Calculated properties

| compound | space group | system | theory | remark | result |
|---|---|---|---|---|---|
| Nb5VN3 | Cm | (010) surface, 9.1 Å film | GGA-PBE | - | density of states N(E) averaged over approximately E_F ± 0.2 eV 0.772 states/eV per atom |
| Hf2ZrMoC4 | C2/m | (010) surface, 8.1 Å film | GGA-PBEsol | - | density of states N(E) averaged over approximately E_F ± 0.2 eV 0.340 states/eV per atom |
| IrCoCdSi | No. 99 | - | r²SCAN | - | density of states N(E) averaged over approximately E_F ± 0.2 eV 0.299 states/eV per atom; average v_F 6.663 10⁵ m/s; spin polarization near E_F -13.98 %; highest spin moment of any atom 0.869 μB |
| SrSnP | - | film, in (100) orientation,, film thickness ~9 Å, plane indexed on the ordered lattice | GGA-PBEsol | - | density of states N(E) averaged over approximately E_F ± 0.2 eV 0.356 states/eV per atom |
| Cu | Fm-3m | (111) surface, 4.1 Å film | PBEsol+D3(BJ) | - | density of states N(E) averaged over approximately E_F ± 0.2 eV 0.354 states/eV per atom |
| rocksalt zirconium mononitride | - | (110)-oriented surface, 16.3-Å-thick slab | GGA-PBE | - | density of states N(E) averaged over approximately E_F ± 0.2 eV 0.411 states/eV per atom |
| elemental silver | - | film, in (0001) orientation,, t ≈ 14 Å, outermost Ag atoms replaced with Fe | GGA-PBE | - | density of states N(E) averaged over approximately E_F ± 0.2 eV 1.051 states/eV per atom; spin polarization near E_F -68.44 % |
| half-Heusler LuPtBi | F-43m | (110) surface, 4.7 Å film | optB88-vdW | doubtful | density of states N(E) averaged over approximately E_F ± 0.2 eV 0.183 states/eV per atom |